DFT results

1. α-trisilicon tetranitride (space group P31c, No. 159), +1.8% [0001]/[11-20] shear strain: GFN1-xTB (tight binding) mean electron mass 0.89 m_e; vs measured: Si3N4 (amorphous): electron mass 0.5 m_e (film, approximate value)
2. MnTiF<sub>6</sub> (manganese fluorotitanate) (space group P-1, No. 2): BLYP (remark: doubtful) mean electron mass 2.87 m_e